Simulation summary

With PBE+U, we obtain for CdMnV2O6 (space group Pc) a largest local magnetic moment (spin contribution) of 4.610 μB.
With DFT (PBEsol), we obtain for VHfO4 (space group P-4m2, No. 115) a largest local magnetic moment (spin contribution) of 0.964 μB.
With PBE+U, we obtain for double perovskite barium nickel tungstate (+6.75% [110]/[001] shear strain) a largest local magnetic moment (spin contribution) of 1.725 μB. Experiment gives unstrained Ba2NiWO6 (perovskite, Fm-3m) an ordered moment of 2.3 μB (for Ni, neutron diffraction).
Calculations on a free-standing 2D crystal of CrAsS4 (ε_biax = +2.25% in plane) with DFT (PBEsol) (remark: not the ground state) yield a largest local magnetic moment (spin contribution) of 2.495 μB, an E_strain of 6.968 meV/atom and an average in-plane stress (tensile positive) of 1.567 N/m.